Computed values

In2AgCsTe4 in C2/c / HSE06 hybrid DFT / calculated minimum direct band gap: 1.59 eV
Rb2TeS2 in Cmc21 / r²SCAN+rVV10 / V/N: 31.7 Å^3/atom
Sn2InKGe3 in Cmc21 / r2SCAN meta-GGA / total magnetic moment per atom: 0.00 μ_B/atom
alpha-aluminum(III) oxide / Boltzmann equation in r²SCAN / wave-like tunneling fraction of the lattice thermal conductivity at 300 K from the Boltzmann transport equation with r2SCAN: 2.00 % / κL,max/κL,min at 300 K (r2SCAN, BTE): 1.10 / κ_lat along the lowest-conductivity axis (T = 300 K, BTE, r²SCAN): 34.67 W m-1 K-1 / r2SCAN BTE mode-averaged phonon linewidth normalized by frequency at 300 K: 0.70 % / avg. lattice thermal conductivity (LTC) at 300 K with the r2SCAN meta-GGA: 35.8 W m-1 K-1; vs measured: thermal conductivity 30 W/(m K) (sapphire (α), 300 K)
Ti5B4C3 in Cmmm / r2SCAN meta-GGA / modulus of rigidity (G): 188 GPa / Young modulus: 454 GPa
P4S6 in P21/c / Boltzmann equation in r²SCAN+rVV10 / wave-like tunneling fraction of the lattice thermal conductivity at 300 K from the Boltzmann transport equation with r2SCAN: 17.00 % / maximum-to-minimum directional phonon thermal conductivity ratio at 300 K from vdW-corrected r²SCAN: 1.3 / κ_lat along the lowest-conductivity axis (T = 300 K, BTE, r²SCAN): 0.48 W m-1 K-1 / r2SCAN+vdW average phonon linewidth-to-frequency ratio at 300 K: 1.8 % / average lattice thermal conductivity at 300 K from the Boltzmann transport equation with r2SCAN: 0.57 W m-1 K-1
Au3Rb2 in Immm / r2SCAN meta-GGA / B0: 37 GPa
Re12Tl3Rb6Cs3Te29Se in R3 / r²SCAN+rVV10 / volumetric mass density: 6.45 g cm⁻³ / formation energy ΔEcp relative to the most competing phases: 22 meV atom⁻¹